Crystal; Symmetry; Functional; Result; experiment
tungsten trifluoride; Pnma; r2SCAN+U+rVV10; magnetization M 0.0 μ_B/atom; -
Th8C; Fm-3m; r2SCAN+rVV10; magnetization M 0.0 μ_B/atom; -
tantalum diboride; R-3m; r2SCAN meta-GGA; "mass per unit volume 11.89 g cm⁻³; energy relative to competing phases 43 meV atom⁻¹; cohesive energy E_c 7.48 eV per atom; N(E_F) 0.24 per eV per atom"; TaB2 (P6/mmm): density = 12.6 g/cm³ (298 K), cohesive energy = 502.9 kcal/mol (derived from formation enthalpy at 298 K)
scheelite-type potassium perrhenate; -; r2SCAN meta-GGA; "mass per unit volume 4.73 g cm⁻³; energy relative to competing phases -211 meV atom⁻¹; cohesive energy E_c 5.35 eV per atom"; density = 4.68 g/cm³ (tetragonal)
ZrH3(BH4); P63mc; r2SCAN+D4; enthalpy of formation -0.1 eV per atom; -
NaLi3Pt2Bi2; Pmm2; r2SCAN meta-GGA; enthalpy of formation -0.5 eV per atom; -
Pa2CuGa6; Fm-3m; r2SCAN meta-GGA; magnetization M 0.2 μ_B/atom; -
MnGeO3; R3c; r2SCAN+U; computed direct gap E_g^dir 1.73 eV; -
Mg3Pd2Bi; P4/mmm; r2SCAN meta-GGA; magnetization M 0.0 μ_B/atom; -
RbLi3BeO3; Cmmm; HSE06 hybrid DFT; computed E_g 6.4 eV; -
Ta10V2O7; Cmmm; GGA-PBE; cell volume per atom 13 Å³ per atom; -
LiSr2AgN2; P42/mnm; r2SCAN meta-GGA; magnetization M 0.0 μ_B/atom; -
Tm2PdGe3; P6/mmm; r2SCAN meta-GGA; enthalpy of formation -0.8 eV per atom; -
K-dawsonite (potassium aluminum carbonate hydroxide); -; HSE06 hybrid DFT; computed E_g 7.0 eV; -
SrZnSb2; Pnma; r2SCAN meta-GGA; magnetization M 0.0 μ_B/atom; -
NaTeO2Cl; Cmcm; r2SCAN+U; "mass per unit volume 4.29 g cm⁻³; energy relative to competing phases 11 meV atom⁻¹"; -
MoTeSe; P21/m; r2SCAN+D4; enthalpy of formation -0.5 eV per atom; -
V4SnTe; I4mm; r2SCAN meta-GGA; "mass per unit volume 6.81 g cm⁻³; energy relative to competing phases 136 meV atom⁻¹; cohesive energy E_c 4.21 eV per atom; N(E_F) 0.43 per eV per atom"; -
CrOs4; P63/mmc; r2SCAN meta-GGA; "mass per unit volume 19.46 g cm⁻³; energy relative to competing phases 78 meV atom⁻¹; cohesive energy E_c 7.12 eV per atom; N(E_F) 0.68 per eV per atom"; -
1T-platinum disulfide; -; HSE06 hybrid DFT; computed E_g 1.2 eV; band gap = 0.95 eV
elpasolite K2NaCuF6; -; r2SCAN meta-GGA; "mass per unit volume 3.37 g cm⁻³; energy relative to competing phases -45 meV atom⁻¹; cohesive energy E_c 3.80 eV per atom"; -
Rh2MnSi; Fm-3m; r2SCAN meta-GGA; rigidity modulus 74 GPa; -
YCu4Cd; F-43m; r2SCAN meta-GGA; magnetization M 0.0 μ_B/atom; -
anti-PbCl2-type rubidium sulfide; -; r2SCAN with spin-orbit coupling; "r2SCAN spin splitting at the valence band maximum 0.000 meV; Rashba parameter at the VBM (r2SCAN) 0.00 eV Å; CB-edge spin splitting Δ_c from r2SCAN 0.000 meV; r²SCAN conduction-band-edge Rashba constant 0.00 eV Å; valley splitting at the valence band maximum (r2SCAN) 0.000 meV"; -